First-principles data

Compound  Space group  Theory  Calculated E_gap [eV]
MgCd3Zn4O8  Pm  PBE+D3  0.38